Computed values

Crystal	Case	Method	Remark	Ec(K) − E_CBM in the undoped host [eV]	Doping-induced change in the K conduction-valley energy relative to the CBM [eV]
Sn-doped 2H-MoS2 (P63/mmc) with 4.17% of Mo sites substituted (7.7×10²⁰ cm⁻³)	bulk, neutral dopants in a periodic supercell, pristine r2SCAN+rVV10 lattice constants, C2v site symmetry, SOC neglected	r2SCAN on r2SCAN+rVV10 geometries	not checked against measurements; another form is close in energy, and other methods may prefer it; its carriers are neither clearly free nor bound	0.064	0.053